Simulation summary

| Compound | Case | Method | Remark | Change in standard Gibbs free energy at 25 °C [kJ/mol] |
|---|---|---|---|---|
| aqueous conversion of [Pb(C3H4N2)2(H2O)4]²⁺ (distorted pentagonal pyramidal, singlet, ligand bound by 2 ring N, protonated at ring N ×2) to [Pb(C3H4N2)2(H2O)2]²⁺ (seesaw, singlet, ligand bound by 2 ring N, protonated at ring N ×2) | balanced by liquid water; ligand, in any protonation state: pyrazole | PBE0-D3(BJ)/SMD//B3LYP-D4 with no outer waters | not checked against measurements | -15.3 |
| the aqueous conversion of [Mn(NH3)5(H2O)]³⁺ (octahedral, quintet) to [Mn(NH3)5(H2O)]³⁺ (octahedral, triplet) | - | LC-ωPBE-D3(BJ)/SMD//B3LYP-D4 with no outer waters | not checked against measurements | 39.4 |
| aqueous conversion of [Zn(C6H8N3O2)(H2O)3]⁺ (octahedral, singlet, ligand bound by 1 amine N, 1 carboxyl O and 1 ring N, protonated at ring N) to [Zn(C6H8N3O2)(H2O)2]⁺ (square pyramidal, singlet, ligand bound by 1 amine N, 1 carboxyl O and 1 ring N, protonated at ring N) | balanced by liquid water; ligand, in any protonation state: L-histidinate | r2SCAN-D4/SMD//B3LYP-D4 with no outer waters | not checked against measurements | 4.0 |
| aqueous conversion of [Zn(H2PO4)3(H2O)3]⁻ (octahedral, singlet, ligand bound by 2 phosphoryl O and 1 phosphoryl OH, protonated at coordinated phosphoryl O and phosphoryl O ×5) to [Zn(H2PO4)3(H2O)]⁻ (tetrahedral, singlet, ligand bound by 3 phosphoryl O, protonated at phosphoryl O ×6) | balanced by liquid water; ligand, in any protonation state: phosphate | ωB97M-V/SMD//B3LYP-D4 with 12 explicit outer waters and a learned potential's vibrations | not checked against measurements; unsure by about 10 kJ/mol | 12.0 |
| aqueous conversion of [Ni(NH3)(H2O)5]³⁺ (octahedral, doublet) to [Ni(NH3)(H2O)5]³⁺ (octahedral, quartet) | - | r2SCAN-D4/SMD//B3LYP-D4 with no outer waters | not checked against measurements | 70.2 |
| the aqueous conversion of [WO2(C7H4O3)(OH)2]²⁻ (distorted octahedral, singlet, ligand bound by 1 carboxyl O and 1 phenolic O) to [WO3(C7H4O3)]²⁻ (trigonal bipyramidal, singlet, ligand bound by 1 carboxyl O and 1 phenolic O) | balanced by liquid water; ligand, in any protonation state: salicylate | PBE0-D3(BJ)/SMD//B3LYP-D4 with no outer waters | not checked against measurements | -0.4 |
| aqueous conversion of [Pb(C6H4O2)(OH)]⁻ (trigonal pyramidal, singlet, ligand bound by 2 phenolic O) to [Pb(C6H4O2)(OH)(H2O)]⁻ (seesaw, singlet, ligand bound by 2 phenolic O) | balanced by liquid water; ligand, in any protonation state: catecholate | ωB97M-V/SMD//B3LYP-D4 with 12 explicit outer waters and a learned potential's vibrations | not checked against measurements; unsure by about 10 kJ/mol | 28.0 |
| the aqueous conversion of [Zr(C6H4NO2)(OH)3(H2O)] (distorted octahedral, singlet, ligand bound by 1 carboxyl O and 1 ring N) to [Zr(C6H4NO2)(OH)3(H2O)2] (octahedral, singlet, ligand bound by 1 carboxyl O) | balanced by liquid water; ligand, in any protonation state: picolinate | LC-ωPBE-D3(BJ)/SMD//B3LYP-D4 with no outer waters | not checked against measurements | 33.0 |
| the aqueous conversion of [Ba(C10H12N2O8)(H2O)2]²⁻ (roughly dodecahedral, singlet, ligand bound by 2 amine N and 4 carboxyl O) to [Ba(C10H12N2O8)(H2O)3]²⁻ (capped square antiprismatic, singlet, ligand bound by 2 amine N and 4 carboxyl O) | balanced by liquid water; ligand, in any protonation state: ethylenediaminetetraacetate | LC-ωPBE-D3(BJ)/SMD//B3LYP-D4 with no outer waters | not checked against measurements | 7.5 |
| aqueous conversion of [Fe(C6H5O2)(H2O)4]⁺ (octahedral, quintet, ligand bound by 1 phenolic O and 1 phenolic OH, protonated at coordinated phenolic O) to [Fe(C6H5O2)(H2O)3]⁺ (trigonal bipyramidal, quintet, ligand bound by 1 phenolic O and 1 phenolic OH, protonated at coordinated phenolic O) | balanced by liquid water; ligand, in any protonation state: catecholate | LC-ωPBE-D3(BJ)/SMD//B3LYP-D4 with no outer waters | not checked against measurements | 7.1 |
| the aqueous conversion of [Ce(C2H3O3)(H2O)7]²⁺ (dodecahedral, doublet, ligand bound by 1 carboxyl O, protonated at alcohol O) to [Ce(C2H3O3)(H2O)8]²⁺ (capped square antiprismatic, doublet, ligand bound by 1 carboxyl O, protonated at alcohol O) | balanced by liquid water; ligand, in any protonation state: glycolate | ωB97M-V/SMD//B3LYP-D4 with no outer waters | not checked against measurements | 11.8 |
| aqueous conversion of [AsO(C2H3O2)2(OH)2]⁻ (trigonal bipyramidal, singlet, ligand bound by 2 carboxyl O) to [As(C2H3O2)2(OH)4]⁻ (octahedral, singlet, ligand bound by 2 carboxyl O) | balanced by liquid water; ligand, in any protonation state: acetate | r2SCAN-D4/SMD//B3LYP-D4 with no outer waters | not checked against measurements | 0.6 |
| aqueous conversion of [Cr(SO4)(OH)(H2O)4] (octahedral, quartet, ligand bound by 1 sulfuryl O) to [Cr(SO4)(OH)(H2O)3] (octahedral, quartet, ligand bound by 2 sulfuryl O) | balanced by liquid water; ligand, in any protonation state: sulfate | PBE0-D3(BJ)/SMD//B3LYP-D4 with no outer waters | not checked against measurements | 17.2 |
| the aqueous conversion of [Fe(C6H15NO3)(H2O)5]³⁺ (octahedral, sextet, ligand bound by 1 alcohol O, protonated at alcohol O ×2 and amine N) to [Fe(C6H16NO3)(OH)(H2O)4]³⁺ (octahedral, sextet, ligand bound by 1 alcohol OH, protonated at alcohol O ×2, amine N and coordinated alcohol O) | balanced by liquid water; ligand, in any protonation state: triethanolamine | LC-ωPBE-D3(BJ)/SMD//B3LYP-D4 with no outer waters | not checked against measurements | 18.6 |
| aqueous conversion of [Pb(SO4)(OH)(H2O)]⁻ (distorted trigonal pyramidal, singlet, ligand bound by 1 sulfuryl O) to [Pb(SO4)(OH)(H2O)2]⁻ (seesaw, singlet, ligand bound by 1 sulfuryl O) | balanced by liquid water; ligand, in any protonation state: sulfate | ωB97M-V/SMD//B3LYP-D4 with no outer waters | not checked against measurements | 13.7 |
| aqueous conversion of [Zn(C5H7NO4)(H2O)4] (octahedral, singlet, ligand bound by 1 amine N and 1 carboxyl O) to [Zn(C5H7NO4)(H2O)3] (trigonal bipyramidal, singlet, ligand bound by 1 amine N and 1 carboxyl O) | balanced by liquid water; ligand, in any protonation state: L-glutamate | ωB97M-V/SMD//B3LYP-D4 with 12 explicit outer waters and a learned potential's vibrations | not checked against measurements; unsure by about 10 kJ/mol | 5.0 |